First-principles data

NiFeSbCl (P3m1) | DFT (PBEsol) | cell volume per atom 16.7 Å^3/atom
BaWO4 (I41/a), at 6 GPa | DFT (r2SCAN) | length of lattice vector a 5.531 Å | length of lattice vector c 12.19 Å | theoretical density 6.858 g cm⁻³ | ⟨d_NN⟩ 1.924 Å | mean bond length between the Ba site and its 8 nearest neighbours 2.678 Å; vs experiment: BaWO4 (H0_4 type, tetragonal, I41/a) at ambient pressure: a = 5.6, c = 12.639 Å (X-ray diffraction); BaWO4 (tetragonal, I41/a) at ambient pressure: density 6.4 g/cm³
GeS, 2D sheet | PBEsol+D3(BJ) (remark: doubtful: it relaxed to a cell whose proportions differ from the given one's by over 8%) | ionization potential (IP) 4.71 eV
MoPdTe4 (P-3m1) | DFT (PBE) | density of electronic states g(E) within roughly 0.2 eV on either side of the Fermi level 0.650 states/eV per atom